{"compound": "Ca2SrCl6", "space_group": "P-31m", "method": "HSE06", "calculated band gap [eV]": 6.98}
{"compound": "Cs2In2Bi2O", "space_group": "C2/m", "method": "HSE06", "calculated least direct gap [eV]": 0.91, "calculated band gap with spin-orbit coupling [eV]": 0.33, "calculated least direct gap with spin-orbit coupling [eV]": 0.33}
{"compound": "InSc2Si", "space_group": "P21/m", "method": "r²SCAN", "elastic constant (C46) [GPa]": 18.1}
{"compound": "Mo3CsBr3Cl4", "space_group": "P-31c", "method": "r2SCAN+U+rVV10", "quadrupole coupling size (Br) [MHz]": 157, "highest NQR line (Br) [MHz]": 79.0}
{"compound": "GaInLa2Se5", "space_group": "Cmc21", "method": "r2SCAN+rVV10 shifted to the HSE06 gap", "refractive index at long wavelengths": 2.92, "electronic permittivity": 8.51, "refractive index at 589 nm": 3.24, "birefringence at long wavelengths": 0.191, "birefringence at 589 nm": 0.195, "onset of direct absorption at 1 per μm [eV]": 1.20}
{"compound": "MoNb5Sb2", "space_group": "P-4m2", "method": "r²SCAN", "states at the Fermi level [per eV per atom]": 0.38}
{"compound": "La7PN5", "space_group": "Cmcm", "method": "r²SCAN", "states at the Fermi level per eV per atom of its element (La 5d)": 0.44, "states at the Fermi level per eV per atom of its element (La 4f)": 0.048, "states at the Fermi level per eV per atom of its element (P 3p)": 0.046, "states at the Fermi level per eV per atom of its element (N 2p)": 0.035}
{"compound": "ZnRbO", "space_group": "Immm", "method": "r2SCAN+rVV10", "elastic constant (C11) [GPa]": 111, "elastic constant (C12) [GPa]": 15.1, "elastic constant (C13) [GPa]": 7.2, "elastic constant (C22) [GPa]": 41.3, "elastic constant (C23) [GPa]": 26.5, "elastic constant (C33) [GPa]": 44.4}
{"compound": "BaSb", "space_group": "Pbca", "method": "r2SCAN+rVV10", "mean Bader basin volume (Ba) [Å³]": 31.8, "mean Bader basin volume (Sb) [Å³]": 51.4}
{"compound": "Sc4IrCu3", "space_group": "R-3m", "method": "r²SCAN", "interband ε2 (3 eV)": 7.7, "interband ε2 (5 eV)": 11}
{"compound": "Zr2Ni2Si", "space_group": "C2/c", "method": "r²SCAN", "states at the Fermi level [per eV per atom]": 0.84}
{"compound": "In5AuBa2", "space_group": "Cmcm", "method": "r²SCAN", "absorption of a small sphere in water (400 to 700 nm) [μm²/μm³]": 15, "absorption of a small sphere in water (700 to 1350 nm) [μm²/μm³]": 4.8}
{"compound": "RhAuSn4", "space_group": "P4/mmm", "method": "r²SCAN", "plasma frequency [eV]": 5.47, "rms Fermi velocity [×10⁵ m/s]": 8.90, "resistivity times mean free path [×10⁻¹⁶ Ω m²]": 15.4, "lowest plasma frequency [eV]": 5.26, "highest plasma frequency [eV]": 5.87, "resistivity times mean free path along best axis [×10⁻¹⁶ Ω m²]": 13.4}
{"compound": "CdNiRhF6", "space_group": "P-31c", "method": "r2SCAN+U", "electrons per atom (filled shells, Cd 4d)": 10, "band centre from the valence band top (filled shells, Cd 4d) [eV]": -8.04, "electrons per atom (filled shells, Ni 3d)": 8.1, "band centre from the valence band top (filled shells, Ni 3d) [eV]": -4.09, "electrons per atom (filled shells, Rh 4d)": 7.5, "band centre from the valence band top (filled shells, Rh 4d) [eV]": -1.38}
{"compound": "CeTlK2S4", "space_group": "P2/m", "method": "r2SCAN+rVV10", "field gradient Vzz (Tl) [×10²¹ V/m²]": 10.2, "field gradient's asymmetry (Tl)": 0.47}
{"compound": "Ag2IrLiH6", "space_group": "P-3m1", "method": "r2SCAN+SOC", "valence spin splitting [meV]": 0.00, "valence spin splitting coefficient α [eV Å]": 0.00, "conduction spin splitting [meV]": 0.00, "conduction spin splitting coefficient α [eV Å]": 0.00}